- ordered Hf0.25Ti0.75O2 (#65), +1% uniaxial strain parallel to [100]: DFT-PBE largest Ti–ligand distance in the first coordination shell 2.045 Å, average transverse strain -0.130 %
- ZrHfTi2O8 (#2): DFT-PBE largest Ti–ligand distance in the first coordination shell 2.040 Å